Computed values

crystal, symmetry, functional, remark, result
AgAl3Ba2In4, "P-4m2, no. 115", GGA-PBEsol, doubtful, density of states within about 0.2 eV of the Fermi level 0.351 states/eV per atom
AgGaSc, "P-6m2, no. 187", LDA, -, density of states within about 0.2 eV of the Fermi level 0.701 states/eV per atom; mean Fermi velocity 4.463 10⁵ m/s
Gd3In3Si, Imm2, mBEEF, doubtful: it includes the strain energy of another functional's geometry, formation energy -0.5 eV per atom
Fe5Ga, "P4/mmm, no. 123", optPBE-vdW, -, formation energy 0.0 eV per atom
C8Nb3Si5, "P3m1, no. 156", r²SCAN, -, density 4.527 g/cm³; mean distance to the nearest neighbour 1.936 Å; lattice constant a 3.173 Å; lattice constant c 21.68 Å; mean distance from the Nb site to its 4 nearest neighbours 2.078 Å
AlRhRu2, "P4/mmm, no. 123", r²SCAN, -, density 10.05 g/cm³; mean distance to the nearest neighbour 2.614 Å; lattice constant a 4.358 Å; lattice constant c 2.889 Å; mean distance from the Rh site to its 8 nearest neighbours 2.614 Å
As2NiSrTi, "C2, no. 5", r²SCAN, -, net magnetic moment 0.1 μB per atom
Ge3Si2C, P3m1, SevenNet-0 (machine-learned potential), doubtful: it relaxed to a cell whose proportions differ from the given one's by over 8%; without LO-TO splitting, highest zone-center phonon frequency 610 cm⁻¹
C10H8As3O6V, "C2, no. 5", HSE06+D3, doubtful: it relaxed to a cell whose proportions differ from the given one's by over 8%, theoretical band gap 2.9 eV
CoIr2Ta, "Ama2, no. 40", LDA, -, formation energy -0.5 eV per atom
CuP2U, "I4/mmm, no. 139", LDA (VWN), -, density of states within about 0.2 eV of the Fermi level 1.387 states/eV per atom; spin polarisation near the Fermi level 58.13 %; largest spin moment on one atom 1.320 μB
VIn4, Im-3m, MACE-MPA-0 (machine-learned potential), -, formation energy 0.1 eV per atom